DFT results

We ran r2SCAN-D4//rev-vdW-DF2 on the sublimation Zn4(C5H9O2)4(Et)4(s) → Zn4(C5H9O2)4(Et)4(g) (C5H9O2 has SMILES [O-]CC1CCCO1) (molecular solid, space group: I41/a, formula units per primitive cell: 2) (remark: the same calculation in rev-vdW-DF2 missed its lab check on differences between like compounds) and found that its static energy of sublimation ΔE_sub, phonons and molecular vibrations excluded is 166.9 kJ/mol, its enthalpy of sublimation at 298 K is 165.6 kJ/mol and its dispersion component (D4) of the static energy of sublimation is 119.8 kJ/mol.
We ran PBE0-D4//rev-vdW-DF2 on the sublimation Cu3(C9H15N2)3(s) → Cu3(C9H15N2)3(g) (C9H15N2 has SMILES CC(C)c1cc(C(C)C)[n-]n1) (molecular solid, space group: P21/c, formula units per primitive cell: 4) (remark: the same calculation in rev-vdW-DF2 missed its lab check on differences between like compounds) and found that its static energy of sublimation ΔE_sub, phonons and molecular vibrations excluded is 188.2 kJ/mol, its sublimation enthalpy at 298 K from the static energy with a −2RT correction is 183.3 kJ/mol and its dispersion component (D4) of the static energy of sublimation is 224.5 kJ/mol.